Computed values

Calculations on amorphous Se-Sb (45 at.% Sb, balance Se) with r²SCAN+rVV10 (remark: a learned potential made the glass) yield a mean Born charge (Sb) of 2.73 e and a mean Born charge (Se) of -2.24 e.
With r²SCAN+rVV10, we obtain for amorphous Ti-Ge-O (cation ratio Ti:Ge = 67:33) (remark: a learned potential made the glass) a mean Born charge (Ge) of 3.94 e, a mean Born charge (O) of -2.26 e and a mean Born charge (Ti) of 4.80 e.
With r²SCAN+rVV10, we obtain for amorphous silicon germanium aluminum oxide (Si₀.₇₁Ge₀.₁₅Al₀.₁₄O₁.₉₃) (remark: a learned potential made the glass) a mean Born charge (Al) of 2.69 e, a mean Born charge (Ge) of 3.13 e, a mean Born charge (O) of -1.61 e and a mean Born charge (Si) of 3.19 e.
Calculations on amorphous Si46N34C20 at 2.736 g/cm³ with r²SCAN+rVV10 (remark: a learned potential made the glass; the glass is under strong stress) yield a mean Born charge (C) of -2.36 e, a mean Born charge (N) of -2.70 e and a mean Born charge (Si) of 3.01 e.
Calculations on amorphous silicon calcium boron oxide (Si₀.₆₂Ca₀.₂₃B₀.₁₅O₁.₆₉₅) with r²SCAN+rVV10 (remark: a learned potential made the glass) yield a mean Born charge (B) of 2.17 e, a mean Born charge (Ca) of 2.34 e, a mean Born charge (O) of -1.66 e and a mean Born charge (Si) of 3.17 e.
With r²SCAN+rVV10, we obtain for amorphous IGO (In:Ga = 55:45) (remark: a learned potential made the glass) a mean Born charge (Ga) of 2.99 e, a mean Born charge (In) of 3.28 e and a mean Born charge (O) of -2.10 e.
With r²SCAN+rVV10, we obtain for amorphous B:H (40 at.% H, mass density 1.435 g cm⁻³) (remark: a learned potential made the glass) a mean Born charge (B) of 0.12 e and a mean Born charge (H) of -0.17 e.
With r²SCAN+rVV10, we obtain for amorphous Ta77Si23 oxide (remark: a learned potential made the glass) a mean Born charge (O) of -2.32 e, a mean Born charge (Si) of 4.02 e and a mean Born charge (Ta) of 5.99 e.
Calculations on amorphous zirconium aluminum oxide (Zr₀.₅₈Al₀.₄₂O₁.₇₉) with r²SCAN+rVV10 (remark: a learned potential made the glass) yield a mean Born charge (Al) of 2.96 e, a mean Born charge (O) of -2.31 e and a mean Born charge (Zr) of 5.01 e.
Calculations on amorphous Se-Si-Te (40 at.% Si and 8 at.% Te, balance Se) with r²SCAN+rVV10 (remark: a learned potential made the glass) yield a mean Born charge (Se) of -1.23 e, a mean Born charge (Si) of 1.76 e and a mean Born charge (Te) of -0.81 e.
With r²SCAN+rVV10, we obtain for amorphous Se-Ge (17 at.% Ge, balance Se) (remark: a learned potential made the glass) a mean Born charge (Ge) of 2.36 e and a mean Born charge (Se) of -0.48 e.
With r²SCAN+rVV10, we obtain for amorphous SiAlON (23.5 at.% Si, 15.7 at.% Al, 41.4 at.% O and 19.5 at.% N) (remark: a learned potential made the glass) a mean Born charge (Al) of 2.79 e, a mean Born charge (N) of -2.15 e, a mean Born charge (O) of -1.84 e and a mean Born charge (Si) of 3.16 e.
With r²SCAN+rVV10, we obtain for amorphous Ge22As19Se31Te28 (remark: a learned potential made the glass) a mean Born charge (As) of 0.80 e, a mean Born charge (Ge) of 2.25 e, a mean Born charge (Se) of -1.55 e and a mean Born charge (Te) of -0.63 e.
With r²SCAN+rVV10, we obtain for amorphous Hf-W-O (cation ratio Hf:W = 83:17) (remark: a learned potential made the glass) a mean Born charge (Hf) of 5.03 e, a mean Born charge (O) of -2.37 e and a mean Born charge (W) of 5.88 e.
With r²SCAN+rVV10, we obtain for amorphous Ge-S-Te (40 at.% S and 17 at.% Te, balance Ge) (remark: a learned potential made the glass) a mean Born charge (Ge) of 2.28 e, a mean Born charge (S) of -1.92 e and a mean Born charge (Te) of -1.28 e.
With r²SCAN+rVV10, we obtain for amorphous HfO2 (remark: a learned potential made the glass) a mean Born charge (Hf) of 5.01 e and a mean Born charge (O) of -2.51 e.